DFT results

Calculations on the surface reaction NH3_ads → NH2_ads + H_ads on Mo(321) with 2.7 × 10¹⁴ cm⁻² of preadsorbed CH2CHCH2 (1.11 nm² cell) with harmonic transition-state theory on r2SCAN+rVV10//rev-vdW-DF2 (remark: the same calculation in rev-vdW-DF2 missed its lab check on clean surfaces' barriers) yield a log10 of the forward rate constant in s⁻¹ (200 °C) of 7.8, a log10 of the forward rate constant in s⁻¹ (300 °C) of 8.5, a log10 of the forward rate constant in s⁻¹ (400 °C) of 9.0 and a log10 of the backward rate constant in s⁻¹ (300 °C, per site at unit coverages) of -4.0.
With harmonic transition-state theory on rev-vdW-DF2, we obtain for the reaction Ni(iPr-dad)2* → Ni(CH3CH(CH3)NCHCHNC(CH3)CH3)(iPr-dad)* + H* on Ni/Si-terminated NiSi(111) precovered with 7.8 Ni per nm² (1.54 nm² cell, iPr-dad: 1,4-diisopropyl-1,4-diazabutadiene) (remark: this method missed its lab check on clean surfaces' barriers; the barrier may be too high, as the path starts above the reactants' lowest state; may be too fast, as any rise to the separated fragments isn't counted) a log10 of the forward rate constant in s⁻¹ (200 °C) of 2.7, a log10 of the forward rate constant in s⁻¹ (300 °C) of 4.5, a log10 of the forward rate constant in s⁻¹ (400 °C) of 5.9 and a log10 of the reaction probability per collision from the gas (300 °C) of 0.0.
Calculations on the reaction Ir(acac)(CO)2* → Ir(CO)2* + acac* on Ir(111) precovered with 11.2 Al per nm² (1.61 nm² cell, acac: acetylacetonate) with harmonic transition-state theory on optB88-vdW//rev-vdW-DF2 (remark: the same calculation in rev-vdW-DF2 missed its lab check on clean surfaces' barriers; the surface itself rearranges; a bond is so stretched that an adsorbate may be little more than its pieces; the layer rearranges into a higher form than its reference, and a lower one may exist; it may split as it lands; the search may have missed a lower arrangement of the layer; no saddle was found on the path; may be too fast, as any rise to the separated fragments isn't counted) yield a log10 of the forward rate constant in s⁻¹ (200 °C) of 12.8, a log10 of the forward rate constant in s⁻¹ (300 °C) of 12.9 and a log10 of the forward rate constant in s⁻¹ (400 °C) of 13.0.
With harmonic transition-state theory on rev-vdW-DF2, we obtain for N2H4* → NH2NH* + H* on Rh(111) at a MeCp precoverage of 1.9 nm⁻² (1.57 nm² cell) (remark: this method missed its lab check on clean surfaces' barriers) a log10 of the forward rate constant in s⁻¹ (200 °C) of 6.4, a log10 of the forward rate constant in s⁻¹ (300 °C) of 7.4, a log10 of the forward rate constant in s⁻¹ (400 °C) of 8.1 and a log10 of the backward rate constant in s⁻¹ (300 °C, per site at unit coverages) of 3.9.